Task: estimate the r2SCANh result for La1 Na1 S1 Se1 [R3m, No. 160].
Answer: theoretical bandgap 3.24 eV

Task: estimate the PBEsol+DMFT result for C1 Co1 Pt1 Y2 [P4/mmm, No. 123].
Answer: largest long-lived d-shell local moment in the paramagnetic state 0.226 Bohr magnetons, largest instantaneous d-electron local moment 1.487 Bohr magnetons and quasiparticle mass enhancement 1.222